Task: estimate the PET-OMat-S (machine-learned potential) result for Co2PCl (space group #156).
Answer: Voigt–Reuss–Hill shear modulus 16.03 GPa, E_Hill 45.09 GPa, stiffness matrix element C11 92.54 GPa, stiffness matrix element C12 49.34 GPa, stiffness matrix element C13 72.73 GPa and stiffness matrix element C33 237.8 GPa

Task: estimate the DFT (PBE) result for delta-NbN (at 4.5 GPa).
Answer: electronic DOS in a window of about ±0.2 eV centered on the Fermi energy 0.487 states/eV per atom and mean Fermi velocity ⟨vF⟩ 8.308 10⁵ m/s

Task: estimate the DFT-LDA result for Sn3S2Se4 (space group #164) (P-3m1 order with 33% unlike pairs) (remark: doubtful: it includes the strain energy of another functional's geometry).
Answer: formation enthalpy -0.36 eV/atom

Q: What does MACE-MPA-0 (machine-learned potential) give for BaSr2Ru3O9 (space group #123) (+1.6% biaxial strain in the (100) plane, other dimensions held)?
A: The strain energy is 7.058 meV atom⁻¹ and the mean in-plane normal stress in the tension-positive convention is 5.243 GPa.

Q: What does PBE+D3(BJ) give for Mo4S7Se (space group #156) (-1.5% biaxial strain in the (0001) plane)?
A: The ε⊥ (normal to the (0001) plane) is 0.533 %.

Task: estimate the PET-OMat-S (machine-learned potential) result for Cu3Ge (space group #187) (+1.5% biaxial strain in the (0001) plane).
Answer: atomic volume 13.6 Å³/atom

Task: estimate the PBE0@PBE result for HfZrO4 (space group P21/c).
Answer: calculated min. direct gap 6.370 eV

Task: estimate the DFT (PBEsol) result for TiCoAgAl (space group #99) (-3.6% biaxial strain in the (001) plane, other dimensions held) (remark: without LO-TO splitting).
Answer: highest-frequency Γ mode without LO–TO splitting 354 1/cm